Computed values

| Formula | Space group | Case | Method | Computed energy gap [eV] | measured |
|---|---|---|---|---|---|
| Al6GaP4As3 | R3m | - | HSE06 | 1.77 | - |
| PdMn | P4/mmm | - | LDA | 0.00 | - |
| C14H8Fe2N6O4S4 | P-1 | at 6 GPa | DD-RSH-CAM | 3.65 | - |
| Ge2PbCl7F | Cm | - | HLE17 | 2.32 | - |
| Cu2CdHfSe4 | I-42m | +1% uniaxial strain along [001], other dimensions held | DD-RSH-CAM | 2.35 | - |
| In2O3 | Cmc2_1 | +1.5% biaxial strain in the (001) plane | vdW-DF-cx | 1.11 | unstrained In2O3 (cubic, Ia-3): band gap 2.8 eV |
| C15 UAl2 | - | +3% uniaxial strain along [001], other dimensions held | HSE06 | 0.00 | unstrained UAl2 (Fd-3m): band gap 0 eV (a metal, no gap) |
| pyrochlore-type In2Si2O7 | - | -1% biaxial strain in the (001) plane | HSE06 | 3.88 | - |